First-principles data

| Formula | Symmetry | System | Theory | Remark | Result |
|---|---|---|---|---|---|
| ScAl7N8 | Cm | interstitial Au, an ordered alloy | DFT (r2SCAN) | - | Bader charge of the Au atom (defect charge +3) 0.57 e; Bader charge of the Au atom (defect charge +1) -0.22 e; Bader charge of the Au atom (defect charge -1) -1.14 e; Bader charge of the Au atom (defect charge -2) -1.53 e |
| wurtzite BeO | P63mc | interstitial Au | DFT (r2SCAN) | the guest may have taken a host atom's site | Bader charge of the Au atom (defect charge -1) -0.96 e |